Calculated properties

HSE06 ΔSCF on r2SCAN+rVV10 geometries run on hydroxylated β-Ga2O3(010), with 5.8 terminal OH and 5.8 bridging OH per nm², Si atom (in Cl5Si2; bonded to 2 Cl and Si, and to 2 O of the surface) of the adsorbed product of the step O-H* + Si2Cl6 → O-Si(SiCl3)Cl2* + HCl (SiCl3 = trichlorosilyl), coverage 0.73 per nm² (remark: not checked against measurements; the product may have lower forms) finished: Si 2p3/2 binding energy shift relative to Si bonded to 3 Cl and Si in gas-phase Si2Cl6 = -1.81 eV
r2SCAN ΔSCF on r2SCAN+rVV10 geometries run on amorphous Al2O3 surface with F at an areal density of 7.2 atoms/nm², Si atom (bonded to H and 3 Cl) of intact adsorbed SiHCl3, at a coverage of 0.90/nm² (remark: not checked against measurements; one small patch, and a learned potential made the glass; the surface is metastable, as it has a lower form; at best metastable, as a reacted form is lower) finished: Si 2p3/2 BE relative to that of Si coordinated to H and 3 Cl in SiHCl3 vapor = 0.10 eV, initial-state contribution to the Si 2p3/2 XPS shift relative to Si bonded to H and 3 Cl in the isolated SiHCl3 molecule = 0.90 eV, final-state part of the Si 2p3/2 XPS binding-energy shift relative to Si bonded to H and 3 Cl in isolated SiHCl3 = -0.80 eV
HSE06 ΔSCF on r2SCAN+rVV10 geometries run on bare 4H-polytype SiC(11-20), Si atom (in ClH2Si; bonded to 2 H and Cl, and to C of the surface) of reacted SiH2Cl2 (split into ClH2Si (on C and Si) and Cl (on Si)), at a coverage of 0.93/nm² (remark: not checked against measurements; other products may be lower) finished: chemical shift of the silicon 2p3/2 binding energy relative to Si with 2 H and 2 Cl neighbours in SiH2Cl2 vapour = -1.57 eV
PBEsol ΔSCF on r2SCAN+rVV10 geometries run on hydroxylated hexagonal La2O3(0001), with 10.0 OH per nm², Si atom (in SiH3; bonded to 3 H, and to O of the surface) of the adsorbed product of the step O-H* + SiH3(NiPr2) → O-SiH3* + HNiPr2, coverage 0.83 per nm² (remark: not checked against measurements; one of several forms of this termination; the surface is metastable, as it has a lower form; the product may have lower forms; a little less sure, as it converged slowly) finished: shift in Si 2p3/2 binding energy from that of Si bonded to 3 H and N in SiH3(NiPr2) vapor = -1.36 eV
PBEsol ΔSCF on r2SCAN+rVV10 geometries run on hydroxylated α-cristobalite SiO2(101) (single silanols, 4.9 OH/nm²), Si atom (in a molecule with no bond to the surface; bonded to H, 2 O and C) of intact adsorbed SiHMe(OEt)2, at a coverage of 0.61/nm² (remark: not checked against measurements) finished: core-level Si 2p3/2 binding-energy shift (relative to Si bonded to H, 2 O and C in gaseous SiHMe(OEt)2) = 0.55 eV
PBEsol ΔSCF on r2SCAN+rVV10 geometries run on Si(100)-(2×1) with every dimer capped by one NH2 and one H, the NH2 groups aligned on one side of the row, Si atom (bonded to 2 H and 2 I, and to N of the surface) of intact adsorbed SiH2I2, at a coverage of 0.85/nm² (remark: not checked against measurements; at best metastable, as a reacted form is lower) finished: chemical shift of the silicon 2p3/2 binding energy relative to Si with 2 H and 2 I neighbours in SiH2I2 vapour = -2.59 eV
CCSD(T) with a fixed core hole on r2SCAN+rVV10 geometries run on gaseous chlorosilane (SiH3Cl), Si atom (bonded to 3 H and Cl), isolated molecule finished: ΔE_B(Si 2p3/2) relative to Si bound to 4 H in SiH4(g) = 0.91 eV
PBEsol ΔSCF on r2SCAN+rVV10 geometries run on (111) face of germanium whose topmost atoms each carry a single hydrogen atom, Si atom (in C3H9Si; bonded to 3 C, and to Ge of the surface) of the adsorbed product of the step Ge-H* + SiMe3(NMe2) → Ge-SiMe3* + HNMe2, at a coverage of 0.80/nm² (remark: not checked against measurements; the product may have lower forms) finished: chemical shift of the silicon 2p3/2 binding energy relative to Si with one N and 3 C neighbours in N,N-dimethyltrimethylsilylamine vapour = -1.28 eV
r2SCAN ΔSCF on r2SCAN+rVV10 geometries run on bare Cu2O(111), Si atom (in SiH3; bonded to 3 H, and to 3 Cu of the surface) of reacted Si2H6 (split into SiH3 (on Cu and O) and SiH3 (on Cu)), coverage 0.81 per nm² (remark: not checked against measurements; another termination may be more stable; the surface is metastable, as it has a lower form; includes a rearrangement of the slab; other products may be lower) finished: Si 2p3/2 binding energy shift relative to Si bonded to 3 H and Si in gas-phase Si2H6 = -1.19 eV, Si 2p3/2 BE shift due to initial-state effects (ref. Si bound to 3 H and Si in Si2H6 vapour) = 1.11 eV, final-state contribution to the Si 2p3/2 core-level shift relative to Si bonded to 3 H and Si in gas-phase Si2H6 = -2.30 eV
PBEsol ΔSCF on r2SCAN+rVV10 geometries run on 0.25 ML O(fcc)/Ir(111)-(2×2), Si atom (bonded to 3 H and Cl) of intact adsorbed SiH3Cl, at a coverage of 0.98/nm² (remark: not checked against measurements; at best metastable, as a reacted form is lower) finished: ΔBE(Si 2p3/2) vs. Si bonded to 3 H and Cl in SiH3Cl(g) (adsorbate-free surface work function added) = -1.23 eV
PBEsol ΔSCF on r2SCAN+rVV10 geometries run on hydroxylated monoclinic ZrO2(-111), with 4.5 bridging OH per nm², Si atom (bonded to 3 O and C) of intact adsorbed (3-aminopropyl)triethoxysilane, coverage 0.75 per nm² (remark: not checked against measurements; a bond of the surface opens) finished: core-level Si 2p3/2 binding-energy shift (relative to Si bonded to 3 O and C in gaseous APTES) = 0.21 eV
HSE06 ΔSCF on r2SCAN+rVV10 geometries run on OH-terminated amorphous HfO2 (6.7 OH nm⁻²), Si atom (in Br3Si; bonded to 3 Br, and to O of the surface) of reacted SiBr4 (split into Br3Si (on O) and Br (on Hf)), at a coverage of 0.84/nm² (remark: not checked against measurements; one small patch, and a learned potential made the glass; other products may be lower) finished: ΔE_B(Si 2p3/2) relative to Si bound to 4 Br in SiBr4(g) = -2.43 eV
PBEsol ΔSCF on r2SCAN+rVV10 geometries run on bare anatase TiO2(101), Si atom (in SiH2; bonded to 2 H, and to 2 O of the surface) of the adsorbed product of the step SiH3* → SiH2* + H* (earlier: SiH3(NiPr2) dissociates at its bond to NiPr2), coverage 0.86 per nm² (remark: not checked against measurements; the product may have lower forms) finished: shift in Si 2p3/2 binding energy from that of Si bonded to 3 H and N in SiH3(NiPr2) vapor = 0.45 eV
HSE06 ΔSCF on r2SCAN+rVV10 geometries run on Si0.5Ge0.5(100)-(2×1), with one H on each dimer atom, Si atom (in Cl3Si; bonded to 3 Cl, and to Si of the surface) of the adsorbed product of the step Si-H* + SiCl4 → Si-SiCl3* + HCl, coverage 0.82 per nm² (remark: not checked against measurements; one random arrangement of the alloy; the product may have lower forms) finished: ΔE_B(Si 2p3/2) relative to Si bound to 4 Cl in SiCl4(g) = -3.23 eV
r2SCAN ΔSCF on r2SCAN+rVV10 geometries run on Ru(0001) fully covered with fcc-site H, Si atom (in a molecule with no bond to the surface; bonded to N and 3 C) of intact adsorbed trimethyl(pyrrolidino)silane, at a coverage of 0.99/nm² (remark: not checked against measurements; the hole is probably overscreened in this small cell) finished: core-level Si 2p3/2 binding-energy shift (relative to Si bonded to N and 3 C in gaseous SiMe3(NC4H8), after adding the adsorbate-free surface's work function) = -0.59 eV, final-state (screening) part of the Si 2p3/2 shift (relative to Si bonded to N and 3 C in gaseous SiMe3(NC4H8), after adding the adsorbate-free surface's work function) = -1.27 eV
r2SCAN ΔSCF on r2SCAN+rVV10 geometries run on uncovered (110) face of tantalum, Si atom (bonded to 3 C and Cl) of intact adsorbed SiMe3Cl, at a coverage of 0.81/nm² (remark: not checked against measurements; at best metastable, as a reacted form is lower; a charge-transfer final state, so the main line may lie higher) finished: BE(Si 2p3/2) + Φ(adsorbate-free surface) − BE(Si 2p3/2, Si bonded to 3 C and Cl in SiMe3Cl gas) = -0.74 eV, final-state (screening) part of the Si 2p3/2 shift (relative to Si bonded to 3 C and Cl in gaseous SiMe3Cl, after adding the adsorbate-free surface's work function) = -2.91 eV
PBEsol ΔSCF on r2SCAN+rVV10 geometries run on uncovered (110) face of tungsten, Si atom (bonded to 2 Cl, and to 4 W of the surface) of intact adsorbed SiH2Cl2, at a coverage of 0.88/nm² (remark: not checked against measurements; at best metastable, as a reacted form is lower) finished: vacuum-referenced Si 2p3/2 binding-energy shift (work function of the adsorbate-free surface added) vs. gas-phase SiH2Cl2 (Si bonded to 2 H and 2 Cl) = -2.76 eV
r2SCAN ΔSCF on r2SCAN+rVV10 geometries run on (0001) surface of AlN with three fluorine atoms for every four outermost aluminum atoms, Si atom (bonded to 3 C and Cl) of intact adsorbed SiMe3Cl, at a coverage of 1.00/nm² (remark: not checked against measurements; the slab has an unscreened polarization field; at best metastable, as a reacted form is lower; a bond of the surface opens) finished: Si 2p3/2 binding energy shift relative to Si bonded to 3 C and one Cl in gas-phase SiMe3Cl = 1.09 eV, initial-state contribution to the Si 2p3/2 core-level binding-energy shift relative to Si bonded to 3 C and Cl in gaseous SiMe3Cl = 2.30 eV, ΔE_FS(Si 2p3/2) relative to Si bonded to 3 C and Cl in gaseous SiMe3Cl = -1.21 eV
r2SCAN ΔSCF on r2SCAN+rVV10 geometries run on bare wurtzite ZnO(10-10), Si atom (in SiH2; bonded to 2 H, and to 2 O of the surface) of the adsorbed product of the step SiH3* → SiH2* + H* (earlier: SiH3(NiPr2) dissociates at its bond to NiPr2), coverage 0.75 per nm² (remark: not checked against measurements; the product may have lower forms) finished: shift in Si 2p3/2 binding energy from that of Si bonded to 3 H and N in SiH3(NiPr2) vapor = 0.10 eV, initial-state Si 2p3/2 core-level binding-energy shift (reference: Si bonded to 3 H and N in gaseous SiH3(NiPr2)) = 1.38 eV, ΔE_FS for Si 2p3/2 relative to Si bonded to 3 H and N in gaseous SiH3(NiPr2) = -1.28 eV
RPBE ΔSCF on r2SCAN+rVV10 geometries run on clean NiSi(010) surface (indexed in Pnma with b as the shortest axis), Si atom (bonded to 4 I, and to Si of the surface) of intact adsorbed SiI4, at a coverage of 0.89/nm² (remark: not checked against measurements; the thin slab distorts; the surface is metastable, as it has a lower form; partly dissociated, with a bond stretched by over 18%; at best metastable, as a reacted form is lower) finished: work-function-corrected Si 2p3/2 binding energy shift vs. Si with 4 bonded I neighbours in SiI4 vapour (Φ of the adsorbate-free surface added) = -3.23 eV
PBEsol ΔSCF on r2SCAN+rVV10 geometries run on uncovered (111) face of copper, Si atom (bonded to O and 3 C) of intact adsorbed SiMe3(OH), at a coverage of 1.14/nm² (remark: not checked against measurements; the hole is probably overscreened in this small cell) finished: core-level Si 2p3/2 binding-energy shift (relative to Si bonded to O and 3 C in gaseous SiMe3(OH), after adding the adsorbate-free surface's work function) = -0.35 eV
PBEsol ΔSCF on r2SCAN+rVV10 geometries run on β-Si3N4(0001) with 6.0 NH2 and 6.0 NH per nm², Si atom (in C2H7NSi; bonded to H and N, and to N of the surface) of the adsorbed product of the step N-SiH(NMe2)2* + H → N-SiH(NMe2)* + HNMe2 (earlier: SiH(NMe2)3 binds at N-H and loses NMe2 as HNMe2), coverage 0.67 per nm² (remark: not checked against measurements; the product may have lower forms) finished: Si 2p3/2 binding energy shift referenced to Si bonded to H and 3 N in gaseous SiH(NMe2)3 = -1.50 eV
PBEsol ΔSCF on r2SCAN+rVV10 geometries run on uncovered (111) face of gold, Si atom (in SiH3; bonded to 3 H, and to Au of the surface) of the adsorbed product of the step SiH4 → SiH3* + H*, at a coverage of 0.86/nm² (remark: not checked against measurements; the real surface's full reconstruction is left out; the product may have lower forms) finished: work-function-corrected Si 2p3/2 binding energy shift vs. Si with 4 bonded H neighbours in SiH4 vapour (Φ of the adsorbate-free surface added) = -2.54 eV